* O vacancy near the GeO2/Ge(001) interface (model 2), 1.5 Å into the Ge from interface 1, total charge 0, reaction: Ge-Ge + H2O → Ge-OH + H-Ge: HISS + transition-state theory with a kT/h prefactor (remark: one path at one site in one model; not checked against measurements) log10(kf/s⁻¹) with zero-point energy correction at 125 °C -13.8, log10(kf/s⁻¹) with zero-point energy correction at 400 °C -2.7
* am-In2O3, In atom (bonded to 5 O; to 6 O without the defect; 3.70 Å from the defect) at interstitial H (charge +1; as a hydroxyl; nearest metals In at 2.6 Å, In at 2.7 Å, In at 2.7 Å, In at 2.9 Å and In at 2.9 Å): HSE06 on r2SCAN geometries (remark: such values missed their lab check, which had only other elements; a learned potential made the glass) ¹¹⁵In quadrupole coupling C_Q (eQV_zz/h) -164 MHz
* beta-gallium oxide in C2/m, W substituting for Ga (WGa), octahedral Ga site, charge state +2, 1 unpaired electron: r2SCAN W displacement from the ideal lattice site 0.02 Å
* dried amorphous SiO2, with strained, exposed Si and 1.4 free OH per nm², surface Si atom (bonded to 4 O, and to N of the adsorbate; 1.4 Å below the adsorbate-free surface's top heavy atom) beside intact adsorbed Zr(NEtMe)4, coverage 0.69 per nm²: r2SCAN ΔSCF on r2SCAN+rVV10 geometries (remark: its lab check passed, but had no case like this; one small patch, and a learned potential made the glass; the surface is metastable, as it has a lower form; at best metastable, as a reacted form is lower) EB(Si 2p3/2) (adsorbate-free surface E_vac = 0, calibrated to one experimental line) 108.73 eV, Si 2p3/2 binding energy shift relative to the substrate peak -0.08 eV, initial-state part of BE(Si 2p3/2) − BE(substrate Si 2p3/2) 0.44 eV, ΔBE_final(Si 2p3/2) vs. substrate peak -0.52 eV
* deprotonation of [Pd(C2O4)(H2O)2] to [Pd(C2O4)(OH)(H2O)]⁻ and H⁺ in aqueous solution, ligand, in any protonation state: oxalate: ωB97M-V/SMD//B3LYP-D4 with no outer waters and a literature proton hydration energy (remark: this method missed its lab check; the method's mean absolute error on like measurements is 4.1 log units) acid ionization constant (pK_a) at 25 °C 4.3, standard Gibbs free energy of reaction at 25 °C 24.4 kJ mol⁻¹
* tetragonal MoSi2(110) ∥ α-quartz SiO2(0001) (O-terminated) coincidence interface with Al on an Si site, A = 1.59 nm² per solute, coincidence lattice of 9:7 surface meshes, azimuthal rotation 19°, SiO2 strained by 4.4% and 4%: RPBE (remark: the same calculation in r2SCAN missed its lab check; an idealized interface, with no sites tried inside the SiO2; the partner has distorted; the conductor would break within itself first; the fracture surfaces are metastable; the bare oxygen-rich face may have a lower form) free-surface minus interface segregation energy per solute atom (Rice-Wang, negative = embrittling), with the solute on the MoSi2 fracture surface 0.61 eV
* SnSe2(1L)/Al2Se3(1L) stack (polar Al2Se3, α-In2Se3 prototype), (1×1)/(1×1) cell, lattice mismatch taken up by the polar layer, its dipole and fourfold-coordinated side facing SnSe2: HSE06 on r2SCAN+rVV10 geometries (remark: not checked against measurements) theoretical band gap 0.38 eV
* bond-breaking step that turns adsorbed HfH(NH2) into adsorbed Hf(NH2) plus hydrogen adatom on Hf/N-terminated HfN(100): rev-vdW-DF2 TS Hf···H distance (bond cleavage) 3.42 Å, magnitude of the TS imaginary frequency with the slab atoms held fixed 305 cm⁻¹, net Bader charge on the adsorbate in the activated complex -0.46 e, ZPE(TS) − ZPE(reactant state) -0.06 eV
* hydroxylated (001) face of monoclinic-phase HfO2 with bridge-bonded OH at an areal density of 7.6 nm⁻², band of the O-H stretch of hydrogen-bonded OH bonded to two Hf (the higher in wavenumber of 2 such; one mode per cell) at the reacting site after the step O-H* + O-HfCl3* → (O)2HfCl2* + HCl (earlier: HfCl4 binds at O-H and loses Cl as HCl; one surface proton had also moved), 1.1 nm² supercell: r2SCAN+rVV10 (remark: the product may have lower forms) average length of the stretching bonds 0.985 Å, Cartesian interatomic force constant along the bond 38.8 eV/Å², HB length (H...O) 1.88 Å
* reaction Cu(Me-amd)* → Cu(CH3NC(CH3)NCH2)* + H* on Al-terminated θ-CuAl2(001) precovered with 2.2 Me-amd per nm², 1.83 nm² cell, Me-amd: N,N'-dimethylacetamidinate: harmonic transition-state theory on rev-vdW-DF2 (remark: this method missed its lab check on clean surfaces' barriers; the layer has a lower arrangement that the search missed; the surface itself rearranges; the layer rearranges into a higher form than its reference, and a lower one may exist; any barrier to entering the layer is left out; may be too fast, as any rise to the separated fragments isn't counted) log₁₀ of the reaction probability per gas-surface collision at 300 °C, without blocking by the layer 0.0
* LiNbO3-type lithium tantalate, Ce substituting for Li (CeLi): r2SCAN with HSE06 band edges (remark: less sure for a partly filled d or f shell; the host's gap is unsure; not checked against measurements) (3+/2+) triple donor level above the valence band 3.12 eV, (3+/2+) triple donor level below the conduction band 2.32 eV
* hydroxylated MgO(111), with 13.1 bridging OH per nm², band of the antisymmetric C-H stretch of CH3 bonded to N (3 modes per cell) at the reacting site after the step O-H* + Hf(NMe2)4 → O-Hf(NMe2)3* + HNMe2, 0.9 nm² cell: r2SCAN+rVV10 (remark: such values missed their lab check in r2SCAN+rVV10; the product may have lower forms) minimum harmonic wavenumber among the band's modes 3043 cm⁻¹, harmonic frequency ω of the band's highest-frequency mode 3067 cm⁻¹
* ditungsten nitride in I41/amd, freestanding 0.75-nm-thick (101)-oriented thin film, slab of 12 atomic layers with two tungsten-terminated surfaces, each cleaved 0.94 Å above the subsurface N/W layer: PBEsol on rescaled r2SCAN geometries (remark: functionals differ widely on its moments) DOS at EF 0.567 states/(eV atom)
* amorphous Ga-Zn-O with Ga:Zn = 2:1, O atom (neighbours Ga at 1.85 Å (which has 4 O), Ga at 1.93 Å (3 O), Zn at 2.08 Å (4 O); 3.7 Å from the defect) at an O vacancy holding one H (charge -1; as H on metal; the missing O was bonded to 2 Ga and 1 Zn; nearest metals Ga at 1.8 Å, Ga at 1.9 Å, Ga at 3.1 Å, Ga at 3.1 Å and Zn at 3.3 Å): r2SCAN ΔSCF (remark: not checked against measurements; a learned potential made the glass; metals trap two of the electrons; without the cell's charged background, about 0.2 eV higher per unit of positive charge) O 1s XPS binding energy shift vs. the mean over O atoms in the defect-free film 0.02 eV
* 3C-silicon carbide, Al substituting for Si next to B substituting for Si (AlSi–BSi), 3C polytype, charge -1, spin 1/2, about Cs symmetry, nucleus: Si with 4 C at 1.88 to 1.90 Å, 1.89 Å from the atom with the most spin, mean of 2 alike: HSE06 net spin within the atom's Voronoi cell 0.005 electrons, atomic s spin population ρs (PAW sphere) -0.002 electrons, p-projected spin magnetization within the atom's PAW sphere -0.004 electrons, d contribution to the site's PAW-sphere spin magnetisation 0.008 electrons
* thermal ALD of Ni2Al3 on Al-terminated Ni2Al3(10-11) using Ni(iPr-amd)2 followed by Al(CH3)3, doses: 10 Pa for 2 s then 100 Pa for 10 s, with 5 s purges, iPr-amd: N,N'-diisopropylacetamidinate: a mean-field microkinetic model on RPBE//rev-vdW-DF2 (worse than guessing on published processes) (remark: this model missed its lab check; the precursor already loosens a ligand as it lands; the model has no sink for the precursor's carbon, so any that stays limits growth; saturation is unsure, as dense layers rebuild the surface; the cycles deposit an excess of the co-reactant's metal, with solid C favoured; the co-reactant alone keeps depositing its own metal; not yet steady) net per-cycle Al growth at 400 °C 21 atoms/nm², net per-cycle Ni growth at 400 °C 0.00 atoms/nm²
* amorphous In-Ga-O with In:Ga = 1:5, O atom (bonded to 2 In and 1 Ga at 1.92 to 2.05 Å), sample 7, generated by quenching, no defect introduced: HSE06 on r2SCAN geometries (remark: such values missed their lab check; a learned potential made the glass) ¹⁷O C_Q 6.07 MHz
* aqueous HF/HCl etching of the B–O bond of BF2-OSi(OH)3 (borosilicate glass cluster model), 3 additional explicit water molecules, 1 M preassociated etchant, associative pathway: ωB97M-V/SMD//B3LYP-D4 (remark: this method missed its lab check; no saddle was found, so a constrained structure stands in for it) Eel(TS1) − Eel(separated reactants) for B–F bond formation with H transfer -52.3 kJ mol⁻¹, electronic energy change from the separated reactants to transition state 3 (B-O bond dissociation) -33.1 kJ mol⁻¹
* α-Ga2O3 (R-3c) doped with Ta on 3.12% of the Ga sites (1.3×10²¹ cm⁻³), q = 0 dopants in a periodic supercell, undoped-host r2SCAN lattice parameters, 1 site symmetry, scalar-relativistic: TASK on r2SCAN geometries (remark: not checked against measurements; another form is close in energy, and other methods may prefer it; dopant states pin the Fermi level, so the carrier count is an estimate) mean energy of the fourth-lowest majority-spin Ta d level in the conduction band (above the valence band edge) 6.00 eV, bottom of the fourth-lowest majority-spin Ta d level in the conduction band (above the valence band edge) 5.96 eV, top of the fourth-lowest majority-spin Ta d level in the conduction band (above the valence band edge) 6.02 eV, filling of the fourth-lowest majority-spin Ta d level in the conduction band 0.0 %, share on Ta of the fourth-lowest majority-spin Ta d level in the conduction band 76 %
* hydroxylated monoclinic ZrO2(-111), with 4.5 bridging OH per nm², O atom (bonded to C and Si, and to Zr of the surface; accepting an H bond from O) of intact adsorbed SiMe3(OEt), coverage 0.75 per nm²: HSE06 ΔSCF on r2SCAN+rVV10 geometries (remark: its lab check passed, but had no case like this; a bond of the surface opens) EB(O 1s) (adsorbate-free surface E_vac = 0, calibrated to one experimental line) 537.68 eV, O 1s binding energy shift relative to the substrate peak 3.05 eV
* Ir in Fm-3m, Rh on Ir's site: PBEsol on r2SCAN geometries (remark: not checked against measurements) E_sol(Rh) vs. bulk Rh -0.10 eV
* otherwise H-covered Si(110), band of the Si-Cl stretch of Cl bonded to Si (mixed with the motion of the slab's own bonds; one mode per cell) at the reacting site after the step BCl3(g) → BCl2* + Cl* (at two bonded surface atoms (bare Si and bare Si)), 1.3 nm² cell: rev-vdW-DF2 (remark: the product may have lower forms) average length of the stretching bonds 2.112 Å
* HF-loaded (6.1 per nm²) GaN(10-10) with one NH2 bound to each top Ga and one H bound to each top N, surface unit cell of 0.99 nm²: rev-vdW-DF2//r2SCAN+rVV10 ΔE_vac vs. the unmodified surface (referenced to the potential deep in the slab) 0.26 eV
* (001) surface of SnF4, reaction Sn* + 4 F* + 2 H2(g) → Sn vacancy + SnH2F2(g) + 2 HF(g) at a top Sn atom (originally bonded to 6 F), surface unit cell of 1.65 nm²: ωB97M-V//r2SCAN+rVV10 (remark: r2SCAN+rVV10 missed its lab check on which materials etch) energy of the overall reaction per atom removed 4.60 eV